DFT results

With PET-OMAD-S (machine-learned potential), we obtain for CdCu (P4mm) a formation enthalpy of 0.03 eV atom⁻¹.
With GGA-PBEsol, we obtain for Pb3Zr2TiO9 (Amm2, No. 38) a formation enthalpy of -2.47 eV atom⁻¹.
With r²SCAN, we obtain for Si3GeSn2 (P3m1, No. 156) a formation enthalpy of 0.19 eV atom⁻¹.
Calculations on Sr2CdTeS6 (I4/m, No. 87) with DFT-LDA (remark: doubtful: it includes the strain energy of another functional's geometry) yield a formation enthalpy of -0.92 eV atom⁻¹.
With GGA-PBEsol, we obtain for Sr4MgTi3O10 (I4/mmm, No. 139) a formation enthalpy of -2.87 eV atom⁻¹.
With DFT-LDA, we obtain for ScAlN2 (R-3m, No. 166) a formation enthalpy of -1.90 eV atom⁻¹.
Calculations on HfZrCN (P3m1, No. 156) with PW91 yield a formation enthalpy of -1.37 eV atom⁻¹.
Calculations on YLuAl2O6 (R3) with SCAN (remark: doubtful: it includes the strain energy of another functional's geometry) yield a formation enthalpy of -3.67 eV atom⁻¹.
When SiO2 (cristobalite) is measured, the formation enthalpy is -909.5 kJ/mol (298 K). Calculations on beta-quartz SiO2 with GGA-PBEsol (remark: doubtful: it includes the strain energy of another functional's geometry) yield a formation enthalpy of -2.88 eV atom⁻¹.
Calculations on YGa3N4 (P3m1, No. 156) with PET-OMat-S (machine-learned potential) yield a formation enthalpy of -0.64 eV atom⁻¹.
With r²SCAN, we obtain for W5Mo2C7 (Cm, No. 8) a formation enthalpy of -0.23 eV atom⁻¹.
Calculations on BaCuRuAs2 (I-4m2, No. 119) with DFT-LDA yield a formation enthalpy of -0.50 eV atom⁻¹.
Calculations on TaZr2Si3C6 (P3m1, No. 156) with PET-MAD-S 1.6 (machine-learned potential) yield a formation enthalpy of -0.16 eV atom⁻¹.
Calculations on AlBNP (Pmm2, No. 25) with LAK (remark: doubtful: it includes the strain energy of another functional's geometry) yield a formation enthalpy of -0.34 eV atom⁻¹.
Calculations on Sr2TiSnO6 (Fm-3m) with GGA-PBEsol yield a formation enthalpy of -2.76 eV atom⁻¹.
Calculations on Mo4GaSe8 (F-43m, No. 216) with GGA-PBE (remark: doubtful: it includes the strain energy of another functional's geometry) yield a formation enthalpy of -0.56 eV atom⁻¹.